1. amorphous HfO2 surface of 6.7 OH/nm² carrying the O-WF5* product of the WF6 step O-H* + WF6 → O-WF5* + HF, reaction WF5* + H2 → WHF4* + HF, surface cell area 1.19 nm², p = 10 Pa: transition-state theory on ωB97M-V//r2SCAN+rVV10 (remark: not checked against measurements; one patch of a glass that a learned potential made; the precursor's own reaction is doubtful) Arrhenius activation energy at 250 °C, relative to the adsorbed state 1.74 eV, log k (base 10, k in s⁻¹) for the surface reaction from the adsorbed state at 250 °C -6.2, log10 of the reverse rate constant in s⁻¹ at 250 °C -0.5, lg of the reactive collision probability at the surface at 250 °C -19.1
2. clean TiN(100), reaction Mo(CO)6 → Mo(CO)5* + CO* at a full inhibitor layer of iodoethane (bound by EtI → C2H5* + I*; 1.7 per nm²), surface cell area 1.78 nm², p = 10 Pa: transition-state theory on optB88-vdW//r2SCAN+rVV10 (remark: not checked against measurements; its electronic state is in doubt; the inhibitors move aside, over an unknown barrier; with estimated vibrations) Arrhenius activation energy at 250 °C, relative to the adsorbed state 1.02 eV, log k (base 10, k in s⁻¹) for the surface reaction from the adsorbed state at 250 °C 3.3, log10 of the reverse rate constant in s⁻¹ at 250 °C 6.1, log10(r_fwd / s⁻¹) per site at 250 °C, reverse reaction neglected 1.4
3. clean W(110) surface, reaction MoCl5 → MoCl4* + Cl* at a full inhibitor layer of CF3C2H4SH (bound by CF3C2H4SH → C3H4SF3* + ½ H2; 6.1 per nm²), 1.48 nm² supercell: rev-vdW-DF2//r2SCAN+rVV10 (remark: not checked against measurements; an inhibitor lifts off the surface, over an unknown barrier; includes a rearrangement of the surface; the inhibitors move aside, over an unknown barrier; the top may be a constrained point on the way into the layer) transition-state energy relative to the separated reactants 3.52 eV, ΔETS, inhibited minus uninhibited surface, each at its best site 9.65 eV
4. a-SiO2 with an OH site density of 4.1 sites/nm², reaction Ir(MeCp)(chd) → Ir(MeCp)* + chd (Ir(MeCp)(chd) = (1,3-cyclohexadiene)(methylcyclopentadienyl)iridium), 1.45 nm² supercell: r2SCAN+rVV10 (remark: one patch of a glass that a learned potential made; the slab has a lower form) dTS(Ir–O) of the bond formed in the reaction 4.14 Å, smallest of the 4 scissile iridium–carbon bond distances at the transition state 2.08 Å, longest iridium–carbon distance in the transition state among the 4 such bonds broken in the reaction 3.43 Å, lower limit of the transition-state imaginary frequency 93 cm-1